Calculated properties

| Compound | Space group | Case | Theory | Remark | CBM effective mass [m_e] |
|---|---|---|---|---|---|
| Al8P7As | Fmm2 | on the lattice of Ga8P7As | mBJ | - | 0.35 |
| C₃H₆Cl₆Si₃ | No. 2 | at 1 GPa | r2SCAN+D3(BJ)-ATM | doubtful | 2.41 |